DFT (r2SCAN) gives ZrPd (Cmcm, no. 63) a cohesive energy (E$_c$) of 5.57 eV/atom.

When LaN (Fm-3m) is measured, the cohesive energy is 289 kcal/mol (six-coordinate structure). DFT (r2SCAN) predicts that B1 lanthanum nitride has a cohesive energy (E$_c$) of 5.88 eV/atom.

In experiments on SrF2 (Fm-3m), the cohesive energy is 5.29 eV per atom (fluorite). r2SCAN+rVV10 predicts that strontiofluorite (strontium fluoride) has a cohesive energy (E$_c$) of 5.52 eV/atom.

Measurements on ScN (Fm-3m) find a cohesive energy of 6.7 eV per atom (rock-salt). RPA gives rock salt scandium mononitride (at the r²SCAN equilibrium geometry) a cohesive energy (E$_c$) of 6.45 eV/atom.